Computed values

At the r²SCAN level, an Y₂OS₂(001) slab (space group P2₁/c) (6.7 Å film) shows a calculated band gap of 2.86 eV.
According to HSE, Nb₂MoNi (space group P4/mmm) has a calculated band gap of 0.00 eV.